{"formula": "silicon (amorphous, hydrogenated, 10 at.% H, cell formula H12Si108)", "case": "one Xe atom, at one cell's bottleneck, in a ring of 16 Si atoms, centred 1.33 Å from the nearest atom of the undisturbed glass, closest contact Xe to H 2.43 Å, at the transition state", "xc": "r²SCAN+rVV10", "remark": "a learned potential made the glass", "Bader atomic charge Q(Xe) [e]": 0.03, "maximum displacement magnitude among the glass matrix atoms [Å]": 1.23, "strain energy of the glass network [eV]": 1.94}